rev-vdW-DF2 run on Ti(cyclo[CCHCHCHCHCH])(C6H6) adsorbed on Si/Ti-terminated Ti5Si3(0001) (remark: the program warned about an electronic state) finished: d(Ti_ads–Si_surf), shortest = 2.52 Å, shortest adsorbate-surface Ti-Ti bond length = 2.67 Å, d(C_ads–Ti_surf), shortest = 2.22 Å, d(C_ads–Si_surf), shortest = 1.99 Å, d(H_ads–Ti_surf), shortest = 2.14 Å, d_max(Ti-C) within the adsorbate = 2.50 Å